HSE gives monoclinic CoRuCu16 (C2/m) (remark: doubtful: the cells may be in different spin or electronic states, so their differences needn't come from the stated change) a mixing enthalpy with respect to I4/mmm CoCu8 and I4/mmm RuCu8 of -15.19 meV per atom.